Computed values

WInO₄ [Cmmm, #65]
functional: LDA
density of electronic states g(E) within roughly 0.2 eV on either side of the Fermi level: 0.227 states/eV per atom

CuAl₄ [I4/mmm, #139]
functional: SCAN
density of electronic states g(E) within roughly 0.2 eV on either side of the Fermi level: 0.326 states/eV per atom